DFT results

SCAN run on PbGeSeTe (space group R3m) (remark: doubtful) finished: hole effective mass (harmonic mean over directions) = 0.101 m0
mBJ run on InAlS3 (space group R-3) finished: hole effective mass (harmonic mean over directions) = 0.845 m0